Compound	Symmetry	Case	Method	Remark	Result	experiment
W$_{3}$Ta(0001) surface	R$\bar{3}$m, #166	4.6 Å film	PBE	-	mean nearest-neighbour (NN) spacing 2.526 Å; film thickness t from the outermost nuclear positions 3.348 Å; closest atom–atom distance 2.431 Å	-
MoWTe$_{4}$	Cm, #8	2D form, 2 layers	GLLB-SC	-	calculated direct gap E$_{g}$,dir 1.507 eV	-
NiRuSi$_{2}$(001) surface	P2$_{1}$, #4	4.6 Å film	PW91	-	vacuum work function 4.48 eV	-
Co$_{4}$SiGe$_{3}$(010) surface	Cm, #8	5.5 Å film	r2SCAN	-	DOS within ~0.2 eV of E$_{F}$ 0.865 states/eV per atom	-
Al$_{3}$In$_{3}$As$_{2}$Sb$_{4}$	P3m1, #156	neutral aluminum vacancy (V$_\text{Al}$) (site 2 of 3), 48-atom cell	LDA	doubtful	total magnetic moment per cell 0.052 Bohr magnetons; highest spin magnetic moment among all atomic sites 0.014 Bohr magnetons	-
AlGaInP$_{3}$(11$\bar{2}$0) surface	P3m1, #156	8.0 Å film	r2SCAN	-	calculated E$_{gap}$ 1.70 eV	-
PtSnS$_{2}$Se$_{2}$	P2/m, #10	2D form, 1 layer	LDA	-	electron effective mass 0.45 m_0	-
galena (lead monosulfide)	Fm$\bar{3}$m, #225	-	PET-OMat-S (machine-learned potential)	-	formation energy per atom -0.55 eV per atom	formation enthalpy -100 kJ/mol (298 K)
PdPtSi$_{2}$	P2$_{1}$/m, #11	-	rSCAN	-	DOS within ~0.4 eV of E$_{F}$ 0.245 states/eV per atom	-
ZnMgS$_{2}$(11$\bar{2}$0) surface	R3m, #160	7.8 Å film	PET-OMAD-S (machine-learned potential)	-	surface formation energy 0.53 J m⁻²	-
low quartz (silicon(IV) oxide)	-	-	LDA	doubtful: it includes the strain energy of another functional's geometry	formation energy per atom -3.17 eV per atom	formation enthalpy -910.94 kJ/mol (alpha quartz)
Al$_{2}$InP$_{3}$	-	(010)-oriented film, about 12 Å thick ({110} on the underlying cubic axes), with N for the outermost P	PBE	-	mean nearest-neighbour (NN) spacing 2.233 Å; vertical distance between the top and bottom atoms 8.900 Å; d$_{NN}$ between a substituted site and the rest of the film 2.040 Å	-
Ga$_{5}$AlAs$_{4}$Sb$_{2}$	P1, #1	-	PET-OMat-S (machine-learned potential)	-	bulk modulus 54 GPa	-
wurtzite CdTe	P63mc	(10-10) surface, 12.1 Å film	PBEsol	-	IP 5.30 eV	CdTe (F-43m): ionisation energy 5.72 eV
NbTi$_{5}$	P6/mmm, #191	neutral titanium on the niobium site (Ti$_\text{Nb}$), 36-atom cell	r2SCAN	-	average outward displacement of the defect's nearest neighbors 0.002 Å; greatest distance moved by any host atom 0.013 Å	-
PbFCl-type zirconium oxide sulfide	-	neutral zirconium vacancy (V$_\text{Zr}$), 24-atom cell, from the pure elements	SevenNet-l3i5 (machine-learned potential)	-	E$_{form}$ 8.68 eV	-
ZrTi$_{2}$CrN$_{4}$	P1, #1	-	r2SCAN	-	DOS within ~0.4 eV of E$_{F}$ 0.411 states/eV per atom; spin polarisation in the vicinity of the Fermi level -3.57 %; highest spin magnetic moment among all atomic sites 2.151 Bohr magnetons	-
SnHf$_{2}$S$_{6}$	P$\bar{3}$m1, #164	-	r2SCAN+D3(BJ)	-	cell length a 3.634 Å; c 17.67 Å	-
Ge$_{3}$SiO$_{8}$	Immm, #71	neutral oxygen vacancy (V$_\text{O}$) (site 1 of 3), 36-atom cell, from the pure elements	r2SCAN	-	E$_{form}$ 5.16 eV	-
MoW$_{2}$NbSi$_{8}$	Cmmm, #65	-	r2SCAN	doubtful: the average over energy may be far from the value at the Fermi level itself, and can even change the other way	DOS within ~0.4 eV of E$_{F}$ 0.223 states/eV per atom	-
Sb2S3	P-3m1	sheet, 2 layers	revPBE	-	electron effective mass 0.16 m_0	-
PdNiGe	P4/nmm	(001) surface, 12.4 Å film	PBE	-	DOS within ~0.2 eV of E$_{F}$ 0.199 states/eV per atom	-
NiFeMn	P3m1, #156	-	r2SCAN	-	DOS within ~0.4 eV of E$_{F}$ 1.272 states/eV per atom	-
FeCo(110) surface	Pm$\bar{3}$m, #221	5.9 Å film	PBE	-	magnetic moment 2.24 Bohr magnetons per atom	-
beta-Zr$_{2}$N$_{2}$S	-	neutral nitrogen on the sulfur site (N$_\text{S}$), 30-atom cell, from the pure elements	MACE-MPA-0 (machine-learned potential)	-	E$_{form}$ 2.73 eV	-
LiSbTe2	P-3m1	neutral Sb interstitial, 36-atom cell	PBEsol	-	greatest distance moved by any host atom 3.373 Å	-
BiSbSe3	R3m	sheet, 1 layer	rev-vdW-DF2	-	formation energy per atom -0.27 eV per atom	-
M'-lutetium orthotantalate(010) surface	-	10.8 Å film	PBEsol	-	surface formation energy 0.72 J m⁻²	-
Hf$_{3}$S$_{4}$Se$_{2}$	P$\bar{3}$m1, #164	neutral copper at an interstitial site (Cu$_\text{i}$), 36-atom cell	PBE	-	calculated largest energy gap near the Fermi level 0.205 eV; calculated energy separation between the highest filled and lowest empty states 0.000 eV	-
Si$_{5}$C$_{3}$Ge$_{2}$	Cm, #8	neutral silicon vacancy (V$_\text{Si}$) (site 2 of 3), 30-atom cell	vdW-DF-C09	-	DOS within ~0.4 eV of E$_{F}$ 0.129 states/eV per atom	-
InGaO$_{3}$	R$\bar{3}$, #148	-	PBEsol	-	formation energy per atom -1.78 eV per atom	-
GeBi2Te4	R3m	-	AM05	doubtful: it includes the strain energy of another functional's geometry	formation energy per atom -0.14 eV per atom	GeBi2Te4 (R-3m): formation enthalpy -149.8 kJ/mol (298 K, EMF)